DFT results

Formula & Symmetry & Case & Theory & Remark & Result \\
\hline
tetragonal yttrium copper silicide (YCu$_6$Si$_2$) & I4/mmm & - & r2SCAN meta-GGA & - & modulus of rigidity 65 GPa; Young's modulus of elasticity 168 GPa \\
tetragonal silver zinc gallium selenide (AgZn$_2$GaSe$_4$) & I-42m & - & DD-RSH-CAM with spin-orbit coupling & - & theoretical energy by which the lowest direct gap exceeds the band gap with the DD-RSH-CAM functional 0.00 eV \\
orthorhombic ZnTiN$_2$ (zinc titanium nitride) & Pna2$_1$ & - & the study of doping limits (r2SCAN, against HSE06's band edges) & - & p-type Fermi-level pinning energy above the valence-band maximum 1.55 eV; n-type doping limit below the conduction band minimum 0.91 eV \\
tetragonal Ni-Cu-Zn compound NiCuZn$_2$ & P4/mmm & (102) facet, without spin polarization & r2SCAN meta-GGA & - & γ$_{surf}$ 1.40 J m⁻² \\
orthorhombic thorium cobalt carbide (Th$_2$CoC) & Cmcm & (010) facet & RPBE & on the Th side of (010), nearest to Co & RPBE dissociative adsorption energy of N$_2$ (adjacent fragments) -2.23 eV \\
tetragonal Sc$_5$SbTe$_4$ & I4/m & - & r2SCAN+rVV10 & - & bulk modulus B$_0$ 70 GPa \\
tetragonal bismuth indium selenide (BiIn$_3$Se$_2$) & I4/mmm & - & r2SCAN+rVV10 & - & atomic volume 26.8 Å³ per atom \\
orthorhombic PbHf$_{3}$N & Cmcm & neutral N vacancy ($\mathrm{V_{N}}$) & r2SCAN meta-GGA & - & vacancy-induced Δμ$_{tot}$ 0.00 Bohr magnetons \\
tetragonal LaZnSbO & P4/nmm & - & HSE06 hybrid DFT & - & formation energy per atom -1.88 eV atom⁻¹ \\
monoclinic AgCuHgSiSe$_4$ & Pc & - & r2SCAN+rVV10 & - & bulk modulus B$_0$ 62 GPa \\
orthorhombic AuLa$_{3}$N & Pnma & - & r2SCAN+rVV10 & - & atomic volume 25.3 Å³ per atom \\
Bi2Pt2O7 & Fd-3m & - & HSE06 hybrid DFT & - & theoretical bandgap energy 2.09 eV \\
trigonal Ag$_{18}$PdN$_6$Se$_5$O$_{18}$ & P3 & without spin polarization & r2SCAN meta-GGA & - & formation energy per atom -0.02 eV atom⁻¹ \\
orthorhombic NO$_3$Br (bromine mononitrate) & P2$_1$2$_1$2$_1$ & - & r2SCAN+rVV10 & - & magnetic moment 0.00 μ_B/atom \\
tetragonal Dy-Cr-Al compound DyCr$_4$Al$_8$ & I4/mmm & - & DFT-LDA & - & formation energy per atom -0.20 eV atom⁻¹ \\
orthorhombic strontium copper fluoride (Sr$_2$CuF$_6$) & Cmce & - & r2SCAN+U & the magnetic order is undecided & magnetic moment 0.11 μ_B/atom \\